First-principles data

compound; case; method; distance between the central Ga and the leaving O [Å]; absolute value of the imaginary frequency [cm-1]; interatomic distance r(Ga-Br) for the developing bond [Å]; entering group–reaction centre–leaving group angle [deg]
TS1 (Ga(OH)2(H2O)-OGa(OH)2(H2O) + HBr, Ga–O cleavage, Ga2O3 cluster model, aq.); "3 further explicit waters, etchant at 1 mol/L, its parts already together, a path on which the metal first binds the new group; at this point: Ga-Br forms and H transfer"; B3LYP-D4/C-PCM; 1.920; 609; 2.928; 84